compound	space group	case	theory	remark	result	lab value
sodium bismuth sulfide	Fdd2	(010) surface, 8.7 Å film	HSE06@PBE	-	ionization potential 5.0 eV	-
SnZrSe₄	C2/m	-	r²SCAN	-	density of states within about 0.2 eV of the Fermi level 0.176 states/eV per atom	-
W₄S₃O₅	Cm	two-dimensional (2D) nanosheet, 2 layers	PBE+D3(BJ)	-	calculated smallest direct gap 1.277 eV	-
α-chromium	-	Ti on a lattice site (TiCr), 3.12% Ti	GGA-PBE	-	density of states within about 0.4 eV of the Fermi level 0.720 states/eV per atom	-
CuAl2-type In₂Ag	-	-	revPBE	-	density of states within about 0.2 eV of the Fermi level 0.392 states/eV per atom	-
MoWSeTe₃	Imm2	-	optB88-vdW	-	energy of formation -0.2 eV per atom	-
Si₄CGe₃	Amm2	neutral antisite Ge on the Si sublattice (GeSi) (next to 4 Ge), 32-atom cell	GFN1-xTB (tight binding)	-	density of states within about 0.4 eV of the Fermi level 0.195 states/eV per atom	-
MgO	Fm-3m	(001) surface, 8.5 Å film	r²SCAN	-	calculated smallest direct gap 4.158 eV	bulk MgO (cubic, Fm-3m): band gap 7.5 eV
IrMn	P4/mmm	-	GGA-PBE	doubtful	net moment 0.5 μB per atom	-
Mn₂CeGe₂	I4/mmm	neutral vacancy on the Ge sublattice (VGe), 25-atom cell	GGA-PBEsol	-	density of states within about 0.4 eV of the Fermi level 1.745 states/eV per atom; spin polarisation near the Fermi level -26.55 %; net spin moment of the cell 20.52 μB; largest spin moment on one atom 2.397 μB	-
WSiC₂	R3m	(112̄0) surface, 9.3 Å film	r²SCAN	-	density of states within about 0.2 eV of the Fermi level 0.359 states/eV per atom	-
MoW₂S₆	Cm	-	rVV10	-	mean spacing of the layers 6.202 Å	-
gallium telluride	-	neutral vacancy on the Ga sublattice (VGa) in a sheet, 36-atom cell, Te-rich	GGA-PBEsol	-	defect formation energy 1.5 eV	-
Hf₃Ge₃N₈	R3	neutral N self-interstitial (Nᵢ), 28-atom cell	HSE06@PBE	doubtful	calculated widest gap near the Fermi level 1.259 eV	-
AlGa₂PAs₂	Imm2	(010) surface, 12.0 Å film	PET-OMat-S (machine-learned potential)	-	surface energy 0.6 J/m²	-
GeS2	Fdd2	-	DFT-LDA	doubtful: it includes the strain energy of another functional's geometry	energy of formation -0.4 eV per atom	GeS2 (phase not stated): formation enthalpy -0.4332 eV/atom (298 K)